Within r2SCAN+U, Tl₂Ba₂CuO₆ (#139) is found to have a calculated smallest valence-to-conduction band separation at the same k-point of 0.67 eV and a calculated band gap with SOC of 0.27 eV. Within GW (G₀W₀@r2SCAN), layered perovskite Na₂La₂Ti₃O₁₀ is found to have a calculated smallest valence-to-conduction band separation at the same k-point of 4.31 eV, a quasiparticle weight at the valence band maximum of 0.75, a quasiparticle renormalization factor Z at the CBM of 0.76, a calculated band gap with SOC of 4.12 eV and a calculated spin-orbit-corrected direct band-gap energy of 4.27 eV. When Na2La2Ti3O10 (I4/mmm) is measured, the band gap is 3.5 eV (powder). Sr₂NiH₆ (#64) was studied in HSE06 hybrid DFT, where its calculated smallest valence-to-conduction band separation at the same k-point equals 2.34 eV and its calculated band gap with SOC equals 2.29 eV. Sr₃CaSb₂S (#71) was studied in HSE06 hybrid DFT, where its calculated smallest valence-to-conduction band separation at the same k-point equals 1.62 eV, its calculated band gap with SOC equals 1.23 eV and its calculated spin-orbit-corrected direct band-gap energy equals 1.52 eV. Mg₃MnN₄ (#31) was studied in HSE06 hybrid DFT, where its calculated smallest valence-to-conduction band separation at the same k-point equals 1.36 eV. MnFe3V2(PO4)6 (P1) was studied in HSE06 hybrid DFT, where its calculated smallest valence-to-conduction band separation at the same k-point equals 3.09 eV. Within HSE06 hybrid DFT, LiCo(SO₄)(OH) (#14) is found to have a calculated smallest valence-to-conduction band separation at the same k-point of 4.80 eV. Cs₆BaO₄ (#186) was studied in r2SCAN+rVV10, where its calculated smallest valence-to-conduction band separation at the same k-point equals 2.08 eV. Within HSE06 hybrid DFT, Na2S3 (C2/c) is found to have a calculated smallest valence-to-conduction band separation at the same k-point of 2.14 eV and a calculated band gap with SOC of 2.11 eV. low-temperature tetragonal Pr₂NiO₄ was studied in HSE06 hybrid DFT (remark: 4f levels left out), where its calculated smallest valence-to-conduction band separation at the same k-point equals 3.80 eV. CsK₂BiCl₆ (#15) was studied in r2SCAN+rVV10, where its calculated smallest valence-to-conduction band separation at the same k-point equals 4.26 eV and its calculated band gap with SOC equals 3.17 eV. C₆H₅N₃O₂ (#19) was studied in r2SCAN+rVV10, where its calculated smallest valence-to-conduction band separation at the same k-point equals 2.23 eV. ordered BaSe₀.₇₅S₀.₂₅ (#47) was studied in HSE06 hybrid DFT, where its calculated smallest valence-to-conduction band separation at the same k-point equals 2.85 eV, its calculated band gap with SOC equals 2.71 eV and its calculated spin-orbit-corrected direct band-gap energy equals 2.71 eV. C₁₆H₂₈N₆O₁₈P₄Zn₂ (#2) was studied in r2SCAN+rVV10, where its calculated smallest valence-to-conduction band separation at the same k-point equals 4.07 eV. NaNbS₆ (#9) was studied in GW (G₀W₀@r2SCAN), where its calculated smallest valence-to-conduction band separation at the same k-point equals 2.89 eV, its quasiparticle weight at the valence band maximum equals 0.75, its quasiparticle renormalization factor Z at the CBM equals 0.75, its calculated band gap with SOC equals 2.82 eV and its calculated spin-orbit-corrected direct band-gap energy equals 2.88 eV. Within HSE06 hybrid DFT, Tl₅BiSe₄ (#12) is found to have a calculated smallest valence-to-conduction band separation at the same k-point of 0.96 eV, a calculated band gap with SOC of 0.43 eV and a calculated spin-orbit-corrected direct band-gap energy of 0.68 eV. Within HSE06 hybrid DFT, BiFePaO₅ (#15) is found to have a calculated smallest valence-to-conduction band separation at the same k-point of 2.49 eV and a calculated band gap with SOC of 2.04 eV. RbK2PaF8 (I-4m2) was studied in HSE06 hybrid DFT, where its calculated smallest valence-to-conduction band separation at the same k-point equals 6.76 eV, its calculated band gap with SOC equals 6.56 eV and its calculated spin-orbit-corrected direct band-gap energy equals 6.56 eV. Within HSE06 hybrid DFT, C₁₀H₁₀Br₂CdN₂S₂ (#43) is found to have a calculated smallest valence-to-conduction band separation at the same k-point of 3.60 eV and a calculated band gap with SOC of 3.55 eV. Within HSE06 hybrid DFT, C₁₀H₂₄N₂O₄ (#12) is found to have a calculated smallest valence-to-conduction band separation at the same k-point of 5.44 eV and a calculated band gap with SOC of 5.36 eV. Within HSE06 hybrid DFT, SnV₃S₆ (#193) is found to have a calculated smallest valence-to-conduction band separation at the same k-point of 0.51 eV. NaAlSe2 (I4/mcm) was studied in r2SCAN meta-GGA, where its calculated smallest valence-to-conduction band separation at the same k-point equals 3.28 eV. RuSiON₅H₁₂F₇ (#7) was studied in HSE06 hybrid DFT, where its calculated smallest valence-to-conduction band separation at the same k-point equals 4.66 eV and its calculated band gap with SOC equals 4.62 eV. Within HSE06 hybrid DFT, Rb4Ca3Br10 (I4/mmm) is found to have a calculated smallest valence-to-conduction band separation at the same k-point of 5.57 eV and a calculated band gap with SOC of 5.25 eV.